Simulation summary

compound & symmetry & case & functional & adsorption energy of NH3 by a learned potential, on a structure that it relaxed and DFT didn't [eV] \\
\hline
CaCu$_3$Mn$_2$Ru$_2$O$_{12}$(110) & No. 201 & slab: large & learned potential, on a structure that it relaxed and DFT didn't & -1.83 \\